When a substitutional Sb impurity at the Ge site (Sb(Ge)) (site 1 of 2) in monoclinic Al2Ge2O7 in No. 11 (1 out of 8) is calculated with r²SCAN+rVV10, the substitution energy E_sub is 2.7 eV.
When a neutral La antisite on the Al site (La(Al)) (4-fold site) in tetragonal La2AuZn4Al3 in No. 115 (pure-element reservoirs, 30-atom supercell) is calculated with HSE06 hybrid DFT (remark: doubtful: it includes the strain energy of another functional's geometry), the ΔE_f is 1.2 eV.
We ran r2SCAN meta-GGA on Bi substituting for Sb in YGa2Sb in P4/mmm (1 in 8) and found that its average DOS within approximately ±0.4 eV of the Fermi level is 0.342 states/eV per atom.
When WIr3Co2 in C2/m is calculated with EV93, the magnetic moment is 0.5 μB/atom.